First-principles data

| Formula | Space group | Theory | Result |
|---|---|---|---|
| Sr2MgO2Cl2 | I4/mmm | r2SCAN | Sr-site V_zz 0.93 ×10²¹ V/m²; asymmetry parameter of the electric field gradient at Sr 0.00; size of the Sr NMR quadrupolar coupling C_Q 6.83 MHz; highest NQR transition frequency for Sr 1.14 MHz; Mg-site V_zz 4.82 ×10²¹ V/m²; asymmetry parameter of the electric field gradient at Mg 0.00 |
| NaTiO(PO4) | Pna21 | r2SCAN | mean Bader charge on sodium atoms 0.92 e; mean Bader charge on titanium atoms 2.39 e; mean Bader charge on phosphorus atoms 3.89 e; mean Bader charge on oxygen atoms -1.44 e |